Crystal	Case	Method	Remark	Result
amorphous InGaZnO₄ quenched at 3 K/ps	Ga atom (bonded to 4 O and 1 H; to 4 O without the defect; 1.74 Å from the defect) at interstitial H (charge -1; as H on metal; nearest metals Zn at 1.6 Å, Ga at 1.7 Å, Zn at 3.0 Å, Ga at 3.2 Å and In at 3.3 Å)	r2SCAN	not checked against measurements; a learned potential made the glass; usually not the lowest form at this charge; without the cell's charged background, about 0.2 eV higher per unit of positive charge; with the core hole its sign may differ	initial-state Ga 1s binding-energy shift (relative to its element's mean in the defect-free film) -0.10 eV; initial-state Ga 1s binding-energy shift (relative to the same atom without the defect) -0.25 eV
cubic BN	Pd interstitial defect	r2SCAN	the spin is unsure; a lower state may be missing	unpaired electrons (charge +3) 1; unpaired electrons (charge +2) 0.0; unpaired electrons (charge 0) 0.0; unpaired electrons (charge -2) 0.0; local moment on the Pd atom (charge +3, in its PAW sphere) 0.07 μB
monoclinic HfO₂	Ti–F defect pair (Ti_Hf–F_O), S = 1/2 center of charge 0 and roughly C1 symmetry, on the O site coordinated by 3 Hf at 2.08 Å on average	DD-PBE0 on HSE06 geometries	-	net spin on all the F atoms 0.02 electrons; net spin on all the Hf atoms 0.01 electrons; net spin on all the O atoms 0.06 electrons; net spin on all the Ti atoms 0.91 electrons
aqueous SiF₃-NHSi(CH₃)₃ + H₃PO₄ reaction (Si–N cleavage, SiCN cluster model)	3 additional explicit H₂O, etchant at 1 mol L⁻¹, associative reaction path	r2SCAN-D4/SMD//B3LYP-D4	this method missed its lab check; rough, as its top isn't a saddle; ωB97M-V's Si-N barriers are far below those from measured etch rates	Gibbs energy barrier at 25 °C (largest rise from the reactants or any minimum reached first) 62.1 kJ/mol; log10 of the Eyring rate per bond in s⁻¹ (25 °C, 1 mol/L of etchant) 1.9